Relaxed structures from a DFT study of the aqueous equilibrium [Cu(C2H3O2)2(H2O)3] + C2H3O2⁻ ⇌ [Cu(C2H3O2)3(H2O)2]⁻ + H2O; ligand, in any protonation state: acetate

They can include metastable forms and fragments. Learned potentials proposed many of the starting structures.

A dissolved species (6 C, 1 Cu, 13 H and 8 O atoms, charge -1, doublet), relaxed in B3LYP-D4 in a continuum of water:
28
pbc="F F F"
Cu -0.272 0.169 0.581
O -0.292 -1.604 1.453
C 0.726 -2.343 1.705
C 0.426 -3.63 2.444
O 1.902 -2.058 1.382
H -0.291 -4.228 1.862
H -0.051 -3.394 3.408
H 1.34 -4.213 2.618
O -0.654 1.96 -0.202
C -0.227 3.106 0.179
C -0.485 4.258 -0.765
O 0.392 3.305 1.256
H -0.322 5.223 -0.27
H 0.211 4.17 -1.616
H -1.506 4.201 -1.167
O -1.172 -0.624 -0.993
C -0.624 -0.843 -2.131
C -1.552 -1.348 -3.216
O 0.587 -0.644 -2.383
H -2.25 -2.096 -2.814
H -0.985 -1.769 -4.057
H -2.151 -0.498 -3.582
O 1.953 0.148 -0.184
O 0.195 1.002 2.376
H 2.093 -0.679 0.34
H 1.599 -0.156 -1.057
H 1.016 0.629 2.735
H 0.393 1.954 2.099

A dissolved species (6 C, 1 Cu, 11 H and 7 O atoms, charge -1, doublet), relaxed in B3LYP-D4 in a continuum of water:
25
pbc="F F F"
Cu 0.257 -0.024 0.493
O 1.201 -0.31 -1.199
C 1.188 0.484 -2.21
C 2.114 0.106 -3.345
O 0.49 1.52 -2.282
H 1.887 0.681 -4.251
H 2.048 -0.973 -3.552
H 3.15 0.32 -3.036
O 0.026 0.255 2.532
C 1.019 1.054 2.522
C 1.441 1.786 3.756
O 1.617 1.23 1.41
H 2.515 2.013 3.725
H 0.887 2.74 3.79
H 1.189 1.21 4.656
O -0.91 -1.58 0.281
C -2.111 -1.573 -0.177
C -2.78 -2.928 -0.253
O -2.718 -0.544 -0.547
H -2.192 -3.589 -0.908
H -2.792 -3.388 0.748
H -3.805 -2.846 -0.635
O -1.183 1.648 -0.158
H -1.868 0.963 -0.361
H -0.668 1.746 -0.997

A dissolved species (6 C, 1 Cu, 9 H and 6 O atoms, charge -1, doublet), relaxed in B3LYP-D4 in a continuum of water:
22
pbc="F F F"
Cu -0.174 -0.285 0.121
O -1.971 -1.17 0.57
C -1.346 -2.169 1.057
C -2.073 -3.316 1.679
O -0.072 -2.13 1.017
H -3.062 -3.444 1.219
H -1.483 -4.239 1.602
H -2.217 -3.086 2.748
O 1.732 0.099 -0.076
C 2.143 0.717 0.981
C 3.597 1.125 0.992
O 1.379 0.982 1.931
H 4.23 0.307 0.619
H 3.725 1.98 0.309
H 3.915 1.423 2
O -0.684 0.107 -2.511
C -0.943 1.198 -1.963
C -1.398 2.399 -2.759
O -0.816 1.373 -0.69
H -0.557 3.108 -2.831
H -1.706 2.107 -3.771
H -2.221 2.914 -2.243

A dissolved species (6 C, 1 Cu, 13 H and 8 O atoms, charge -1, doublet), relaxed in B3LYP-D4 in a continuum of water:
28
pbc="F F F"
Cu 0.354 -0.277 -0.12
O -0.85 -1.71 0.571
C -0.542 -2.702 1.323
C -1.701 -3.556 1.788
O 0.63 -2.977 1.682
H -1.351 -4.439 2.338
H -2.303 -3.868 0.921
H -2.352 -2.952 2.439
O 1.524 1.293 -0.509
C 2.751 1.463 -0.177
C 3.336 2.818 -0.511
O 3.454 0.596 0.397
H 4.414 2.849 -0.308
H 2.828 3.586 0.095
H 3.144 3.057 -1.569
O -1.125 1.011 0.194
C -2.112 1.254 -0.585
C -3.168 2.19 -0.038
O -2.249 0.756 -1.729
H -2.7 3.038 0.483
H -3.831 2.552 -0.835
H -3.771 1.638 0.702
O 1.944 -1.496 -0.024
O -0.146 -0.739 -2.348
H 2.66 -0.869 0.278
H 1.68 -2.106 0.722
H 0.451 -0.228 -2.914
H -0.97 -0.183 -2.265

A dissolved species (6 C, 1 Cu, 13 H and 8 O atoms, charge -1, doublet), relaxed in B3LYP-D4 in a continuum of water:
28
pbc="F F F"
Cu -0.292 -0.491 -0.007
O -0.671 0.224 1.813
C -0.914 -0.419 2.893
C -0.912 0.396 4.166
O -1.125 -1.658 2.944
H -1.396 -0.148 4.987
H -1.405 1.365 4.004
H 0.136 0.599 4.443
O 0.158 1.365 -0.555
C 1.294 1.932 -0.387
C 1.373 3.382 -0.813
O 2.298 1.369 0.112
H 0.902 3.518 -1.798
H 2.412 3.734 -0.838
H 0.805 3.99 -0.09
O 0.014 -1.14 -1.844
C -0.979 -0.948 -2.644
C -0.767 -1.408 -4.071
O -2.047 -0.412 -2.286
H 0.022 -0.792 -4.533
H -0.415 -2.451 -4.082
H -1.689 -1.317 -4.66
O -1.213 -2.253 0.443
O 1.863 -1.195 0.692
H 2.162 -0.265 0.495
H -0.676 -3.012 0.167
H -1.195 -2.224 1.454
H 2.257 -1.74 -0.005

A dissolved species (6 C, 1 Cu, 11 H and 7 O atoms, charge -1, doublet), relaxed in B3LYP-D4 in a continuum of water:
25
pbc="F F F"
Cu -0.434 -0.226 -0.068
O 1.527 -0.384 -2.147
C 1.971 -0.988 -1.152
C 3.341 -1.632 -1.162
O 1.312 -1.102 -0.048
H 3.261 -2.686 -0.854
H 3.983 -1.124 -0.425
H 3.803 -1.567 -2.155
O 0.237 1.586 0.279
C 0.685 2.008 1.406
C 1.33 3.376 1.384
O 0.633 1.353 2.472
H 2.338 3.275 0.95
H 1.421 3.788 2.398
H 0.76 4.063 0.742
O -2.391 0.261 -0.524
C -2.575 -0.92 -0.966
C -3.916 -1.368 -1.456
O -1.581 -1.716 -0.943
H -4.505 -0.515 -1.819
H -3.808 -2.129 -2.24
H -4.452 -1.824 -0.607
O -0.849 -0.84 2.133
H -0.325 -0.044 2.423
H -1.767 -0.645 2.377

A dissolved species (6 C, 1 Cu, 9 H and 6 O atoms, charge -1, doublet), relaxed in B3LYP-D4 in a continuum of water:
22
pbc="F F F"
Cu 0.229 0.253 -0.01
O 1.421 1.491 -1.134
C 1.939 1.947 -0.062
C 3.033 2.964 -0.095
O 1.505 1.473 1.039
H 3.996 2.425 -0.093
H 2.977 3.569 -1.01
H 2.996 3.601 0.799
O 0.985 -2.044 -1.24
C -0.091 -1.721 -1.783
C -0.716 -2.557 -2.875
O -0.742 -0.66 -1.438
H -0.963 -1.922 -3.739
H -1.661 -2.983 -2.501
H -0.047 -3.369 -3.185
O -2.029 1.051 1.264
C -1.691 -0.007 1.831
C -2.485 -0.589 2.977
O -0.643 -0.672 1.473
H -3.335 0.053 3.236
H -1.83 -0.713 3.853
H -2.848 -1.59 2.696

A dissolved species (6 C, 1 Cu, 13 H and 8 O atoms, charge -1, doublet), relaxed in B3LYP-D4 in a continuum of water:
28
pbc="F F F"
Cu 0.046 0.973 0.045
O 0.638 0.457 -1.777
C 1.826 0.347 -2.242
C 1.943 -0.27 -3.616
O 2.861 0.704 -1.624
H 1.699 -1.343 -3.541
H 2.958 -0.16 -4.018
H 1.211 0.186 -4.299
O -1.792 0.608 -0.629
C -2.923 0.724 -0.036
C -4.131 0.314 -0.849
O -3.068 1.156 1.133
H -5.046 0.34 -0.244
H -4.237 1.004 -1.702
H -3.98 -0.695 -1.262
O 0.634 -0.992 0.959
C 0.767 -1.182 2.204
C 1.394 -2.485 2.666
O 0.438 -0.333 3.088
H 2.482 -2.328 2.754
H 1.015 -2.78 3.654
H 1.225 -3.288 1.936
O 1.847 1.866 0.433
O -0.599 1.68 1.807
H -0.241 0.953 2.416
H 2.196 1.574 1.29
H -1.587 1.53 1.735
H 2.424 1.442 -0.281

A dissolved species with 12 outer waters (6 C, 1 Cu, 37 H and 20 O atoms, charge -1, doublet), relaxed in B3LYP-D4 in a continuum of water:
64
pbc="F F F"
Cu 0.275 -0.039 0.078
O -0.879 -1.525 0.671
C -1.005 -1.836 1.909
C -1.879 -3.032 2.203
O -0.427 -1.227 2.837
H -1.306 -3.94 1.955
H -2.776 -3.021 1.568
H -2.158 -3.067 3.263
O 1.446 1.521 -0.354
C 2.611 1.743 0.135
C 3.316 2.984 -0.352
O 3.166 0.98 0.966
H 4.258 3.14 0.187
H 2.66 3.859 -0.23
H 3.521 2.877 -1.429
O -1.157 1.276 0.529
C -2.148 1.617 -0.195
C -3.116 2.622 0.375
O -2.358 1.149 -1.349
H -3.315 3.405 -0.371
H -4.07 2.106 0.573
H -2.745 3.067 1.306
O 1.906 -1.226 0.133
O -0.303 -0.439 -2.126
H 2.563 -0.641 0.582
H 1.848 -2.083 0.653
H 0.303 -0.034 -2.787
H -1.082 0.162 -2.046
O 0.778 3.045 -2.593
H 0.883 2.581 -1.733
H -0.188 3.076 -2.78
O 3.194 -1.156 4.823
H 3.146 -0.878 5.75
H 2.678 -0.474 4.321
O 3.149 -1.079 -2.438
H 2.69 -1.177 -1.58
H 2.619 -0.417 -2.928
O 1.66 0.509 3.277
H 2.2 0.626 2.465
H 0.945 -0.123 3.024
O 1.301 -3.056 4.091
H 2.017 -2.467 4.425
H 0.586 -2.432 3.845
O -3.908 -1.186 -1.659
H -3.447 -0.333 -1.515
H -3.175 -1.845 -1.659
O -1.636 -2.826 -1.615
H -1.438 -2.573 -0.686
H -1.117 -2.146 -2.095
O -1.94 3.096 -3.252
H -2.233 2.382 -2.642
H -2.053 2.727 -4.141
O -5.056 -1.117 -4.155
H -4.333 -1.198 -4.794
H -4.613 -1.146 -3.27
O 1.803 -3.524 1.443
H 2.632 -4.015 1.343
H 1.685 -3.402 2.422
O 1.521 0.764 -3.825
H 1.373 0.772 -4.782
H 1.304 1.679 -3.498
O -0.132 2.668 2.742
H 0.529 1.998 3.016
H -0.571 2.247 1.972

A dissolved species with 12 outer waters (6 C, 1 Cu, 37 H and 20 O atoms, charge -1, doublet), relaxed in B3LYP-D4 in a continuum of water:
64
pbc="F F F"
Cu 0.271 -0.451 0.577
O -0.882 -2.086 0.771
C -0.619 -3.121 1.482
C -1.697 -4.173 1.568
O 0.482 -3.294 2.064
H -1.538 -4.829 2.433
H -1.65 -4.784 0.651
H -2.692 -3.71 1.61
O 1.309 1.234 0.953
C 2.513 1.381 1.375
C 2.99 2.802 1.542
O 3.29 0.423 1.609
H 3.923 2.84 2.116
H 2.214 3.414 2.022
H 3.17 3.222 0.538
O -1.38 0.611 0.853
C -2.095 1.245 0.004
C -3.296 1.976 0.548
O -1.823 1.308 -1.224
H -2.947 2.94 0.955
H -4.026 2.175 -0.247
H -3.761 1.415 1.37
O 1.914 -1.579 0.717
O 0.283 -0.317 -1.691
H 2.57 -0.964 1.167
H 1.614 -2.291 1.35
H 1.039 0.243 -2.003
H -0.501 0.288 -1.702
O -2.224 -0.995 -4.993
H -2.742 -0.678 -4.209
H -1.829 -0.195 -5.373
O -2.528 -2.57 -1.444
H -1.811 -2.649 -2.115
H -2.045 -2.356 -0.616
O -1.23 1.407 3.533
H -0.882 2.322 3.448
H -1.338 1.106 2.607
O 2.274 1.396 -2.463
H 3.057 1.103 -1.94
H 1.863 2.127 -1.96
O -0.463 -2.409 -3.326
H -0.098 -1.675 -2.777
H -1.005 -1.947 -4.005
O 4.415 0.212 -1.141
H 4.247 0.28 -0.184
H 4.078 -0.684 -1.376
O -3.568 -0.338 -2.689
H -3.278 -1.139 -2.185
H -3.054 0.382 -2.269
O 0.5 3.067 -0.891
H -0.274 2.617 -1.278
H 0.773 2.454 -0.166
O 1.106 -5.493 3.582
H 0.846 -4.728 3.015
H 1.04 -6.263 2.998
O -0.224 4.007 3.271
H -0.421 4.352 2.364
H -0.666 4.623 3.874
O -0.717 4.929 0.73
H -1.665 4.863 0.542
H -0.291 4.287 0.108
O 3.15 -2.208 -1.678
H 2.648 -2.113 -0.836
H 3.68 -3.011 -1.566

A dissolved species with 12 outer waters (6 C, 1 Cu, 35 H and 19 O atoms, charge -1, doublet), relaxed in B3LYP-D4 in a continuum of water:
61
pbc="F F F"
Cu -0.156 -0.155 -0.235
O 1.4 -1.149 -0.939
C 1.806 -0.756 -2.091
C 2.983 -1.497 -2.675
O 1.252 0.181 -2.714
H 2.699 -2.549 -2.834
H 3.818 -1.489 -1.959
H 3.298 -1.053 -3.627
O 0.944 -0.532 2.168
C 1.483 0.528 1.766
C 2.58 1.204 2.544
O 1.112 1.078 0.667
H 3.492 1.238 1.928
H 2.291 2.243 2.757
H 2.783 0.672 3.481
O -1.323 -1.543 -1.023
C -2.562 -1.48 -1.359
C -3.154 -2.741 -1.937
O -3.269 -0.454 -1.214
H -2.458 -3.195 -2.655
H -3.301 -3.462 -1.116
H -4.122 -2.54 -2.412
O -1.714 0.914 0.382
H -2.461 0.561 -0.18
H -1.617 1.903 0.179
O -1.431 3.424 -0.246
H -0.849 3.88 0.405
H -0.883 3.244 -1.05
O 2.281 -3.431 0.336
H 2.087 -2.576 -0.111
H 2.365 -3.203 1.29
O -2.555 1.28 -3.42
H -2.909 0.819 -2.636
H -2.013 0.588 -3.869
O -1.273 -3.171 2.67
H -0.99 -3.48 1.774
H -1.866 -3.865 2.991
O 2.351 -2.679 3.045
H 1.727 -3.251 3.516
H 1.839 -1.857 2.848
O -0.451 -3.934 0.147
H -0.731 -3.139 -0.357
H 0.53 -3.851 0.209
O -0.374 2.968 3.844
H -0.979 3.387 4.475
H -0.814 2.115 3.595
O -0.257 2.584 -2.561
H 0.336 1.809 -2.481
H -1.104 2.191 -2.881
O 0.141 4.576 1.71
H -0.065 5.486 1.968
H -0.047 4.017 2.51
O 2.138 3.575 -0.023
H 1.537 4.072 0.568
H 1.855 2.647 0.131
O -1.524 0.576 3.133
H -1.758 0.714 2.188
H -0.727 0.017 3.065
O -0.815 -0.614 -4.432
H -0.034 -0.355 -3.896
H -0.539 -0.492 -5.353

A dissolved species with 12 outer waters (6 C, 1 Cu, 35 H and 19 O atoms, charge -1, doublet), relaxed in B3LYP-D4 in a continuum of water:
61
pbc="F F F"
Cu 0.206 -0.089 0.138
O 1.102 -0.445 -1.574
C 1.676 0.428 -2.322
C 2.569 -0.12 -3.407
O 1.507 1.661 -2.187
H 1.942 -0.648 -4.143
H 3.267 -0.856 -2.982
H 3.121 0.683 -3.91
O -0.295 0.574 2.036
C 0.786 1.255 2.085
C 1.097 2.123 3.258
O 1.551 1.186 1.075
H 2.177 2.299 3.34
H 0.594 3.092 3.1
H 0.701 1.678 4.18
O -1.355 -1.222 -0.258
C -2.216 -1.061 -1.195
C -3.17 -2.21 -1.406
O -2.284 -0.031 -1.905
H -2.592 -3.112 -1.662
H -3.703 -2.423 -0.466
H -3.891 -1.991 -2.203
O -0.841 1.991 -0.842
H -1.408 1.339 -1.326
H -0.011 2.057 -1.369
O 3.637 3.361 -2.162
H 2.854 2.776 -2.298
H 3.338 4.245 -2.422
O 2.267 -1.23 3.684
H 1.927 -1.472 2.79
H 1.506 -0.837 4.135
O -4.053 -0.477 2.152
H -3.677 0.439 2.125
H -3.949 -0.818 1.251
O -0.987 0.036 -4.392
H -1.473 -0.005 -3.542
H -1.665 -0.116 -5.066
O -1.772 -1.346 3.545
H -2.63 -1.106 3.124
H -1.157 -0.674 3.191
O 1.287 -1.922 1.202
H 0.518 -2.508 1.401
H 1.859 -2.454 0.598
O 2.715 -3.447 -0.601
H 2.804 -4.369 -0.318
H 1.987 -3.448 -1.27
O -2.752 1.906 2.385
H -1.87 1.483 2.338
H -2.718 2.608 1.693
O 0.643 -3.01 -2.367
H 0.755 -2.055 -2.139
H -0.214 -3.253 -1.984
O -1.118 -3.233 1.606
H -1.358 -2.648 0.853
H -1.364 -2.686 2.388
O 3.687 2.996 0.647
H 2.948 2.37 0.797
H 3.687 3.154 -0.322
O -2.45 3.791 0.368
H -1.943 4.554 0.683
H -1.798 3.232 -0.126

A dissolved species with 12 outer waters (6 C, 1 Cu, 39 H and 21 O atoms, charge -1, doublet), relaxed in B3LYP-D4 in a continuum of water:
67
pbc="F F F"
Cu 0.439 -0.185 0.1
O -0.656 -1.782 0.733
C -0.218 -2.713 1.495
C -1.241 -3.614 2.144
O 1.004 -2.893 1.737
H -0.763 -4.502 2.574
H -2.014 -3.907 1.42
H -1.739 -3.048 2.947
O 1.49 1.484 -0.355
C 2.657 1.774 0.086
C 3.097 3.209 -0.063
O 3.424 0.928 0.613
H 4.076 3.374 0.403
H 2.346 3.873 0.389
H 3.152 3.459 -1.134
O -1.154 1.027 0.213
C -2.164 1.143 -0.551
C -3.192 2.175 -0.163
O -2.32 0.467 -1.608
H -2.812 3.161 -0.477
H -4.149 1.99 -0.667
H -3.326 2.197 0.927
O 2.127 -1.271 0.062
O -0.028 -0.824 -2.121
H 2.788 -0.601 0.389
H 1.934 -1.937 0.78
H 0.437 -0.254 -2.782
H -0.932 -0.426 -2.045
O 0.561 0.375 2.517
H 0.494 1.35 2.506
H 1.296 0.151 3.142
O -4.735 -0.827 -1.336
H -4.748 -1.64 -1.863
H -3.922 -0.351 -1.62
O 0.144 3.448 -1.847
H -0.402 2.986 -2.514
H 0.578 2.735 -1.33
O 0.786 -1.541 -5.804
H 0.448 -2.152 -5.104
H 0.068 -1.482 -6.453
O 1.011 0.706 -4.165
H 0.922 -0.014 -4.831
H 0.167 1.205 -4.204
O 4.725 0.929 3.008
H 4.34 1 2.103
H 5.533 0.405 2.897
O -2.127 0.028 3.333
H -2.62 -0.336 2.572
H -1.194 0.081 3.029
O 2.397 -3.067 4.07
H 1.857 -3.411 4.798
H 1.815 -3.112 3.275
O -3.394 -1.337 1.138
H -2.473 -1.515 0.845
H -3.898 -1.153 0.318
O -0.274 3.012 1.923
H -0.975 3.248 2.548
H -0.702 2.399 1.283
O -0.025 -3.072 -3.653
H -0.924 -3.429 -3.716
H -0.094 -2.306 -3.026
O 2.554 -0.288 4.254
H 3.386 0.044 3.846
H 2.59 -1.271 4.208
O -1.423 2.015 -3.755
H -2.092 2.423 -4.324
H -1.913 1.459 -3.112

A dissolved species with 12 outer waters (6 C, 1 Cu, 39 H and 21 O atoms, charge -1, doublet), relaxed in B3LYP-D4 in a continuum of water:
67
pbc="F F F"
Cu 0.577 0.367 0.461
O -0.626 -1.163 0.951
C -0.324 -2.297 1.451
C -1.452 -3.265 1.703
O 0.862 -2.643 1.718
H -1.146 -4.048 2.406
H -1.718 -3.735 0.742
H -2.341 -2.738 2.073
O 1.687 1.999 0.146
C 2.72 2.308 0.834
C 3.428 3.593 0.486
O 3.154 1.594 1.777
H 4.5 3.391 0.337
H 3.339 4.282 1.34
H 3.003 4.063 -0.409
O -0.98 1.551 0.774
C -1.826 1.954 -0.092
C -2.981 2.778 0.417
O -1.755 1.66 -1.314
H -3.376 3.428 -0.374
H -3.778 2.079 0.722
H -2.692 3.368 1.297
O 2.247 -0.729 0.645
O 0.277 -0.054 -1.779
H 2.798 -0.185 1.25
H 1.923 -1.534 1.142
H 0.931 0.524 -2.232
H -0.552 0.485 -1.777
O 1.561 0.84 3.961
H 2.086 1.067 3.165
H 1.658 -0.135 4.065
O -0.701 2.724 -3.702
H -0.772 1.87 -4.192
H -1.155 2.536 -2.857
O 1.838 2.081 -2.682
H 1.808 2.272 -1.722
H 0.997 2.444 -3.045
O 5.216 2.386 3.398
H 4.975 2.027 4.265
H 4.474 2.117 2.804
O -0.774 0.236 -4.951
H -1.542 -0.309 -4.653
H -0.005 -0.181 -4.533
O -2.945 -1.239 -4.102
H -3.467 -1.659 -4.803
H -2.733 -1.962 -3.447
O 1.514 -5.257 2.347
H 2.473 -5.3 2.22
H 1.274 -4.328 2.12
O 0.361 -2.768 -1.925
H 0.808 -3.024 -2.745
H 0.375 -1.78 -1.92
O -2.385 -3.028 -2.159
H -2.713 -2.478 -1.408
H -1.402 -3 -2.072
O -3.259 -1.278 -0.18
H -3.517 -0.575 -0.815
H -2.383 -1.032 0.181
O 1.764 -1.911 4.276
H 1.48 -2.248 3.4
H 2.685 -2.2 4.366
O -4.069 0.515 -2.237
H -3.292 1.078 -2.025
H -3.755 -0.064 -2.967
O -1.08 1.59 3.567
H -1.154 1.631 2.591
H -0.147 1.31 3.719
